Co₂Fe₃Rh in P4/mmm, #123 / r²SCAN / K0: 202 GPa
Co₄Zn in I4/m, #87 / r²SCAN / K0: 187 GPa